Calculated properties

Compound	System	Method	Remark	Result
CH2CH2I adsorbed on Rh(111) precovered with 1.9 acac per nm²	1.57 nm² cell, acac: acetylacetonate	r²SCAN+rVV10//rev-vdW-DF2	the same calculation in rev-vdW-DF2 missed its lab check on clean surfaces; an adsorbed state may be short-lived; the slab's lower magnetic state isn't used	formation energy (against CH4(g), HI(g) and H2(g)) 0.71 eV
CH3O adsorbed on Ir(111) precovered with 1.9 hfac per nm²	1.61 nm² cell, hfac: hexafluoroacetylacetonate	optB88-vdW//rev-vdW-DF2	the same calculation in rev-vdW-DF2 missed its lab check on clean surfaces	formation energy (against CH4(g), H2O(g) and H2(g)) 0.95 eV
OH adsorbed on the (110) face of molybdenum with an existing adlayer of 2.3 acac/nm²	1.75 nm² cell, acac: acetylacetonate	rev-vdW-DF2	this method missed its lab check on clean surfaces; the layer rearranges into a lower form than its reference	formation energy (against H2O(g) and H2(g)) -1.23 eV
NH<sub>2</sub>NH adsorbed on Ru(10-15) precovered with 2.4 Me-amd per nm²	1.69 nm² cell, Me-amd: N,N'-dimethylacetamidinate	optB88-vdW//rev-vdW-DF2	the same calculation in rev-vdW-DF2 missed its lab check on clean surfaces	formation energy (against NH3(g) and H2(g)) 0.86 eV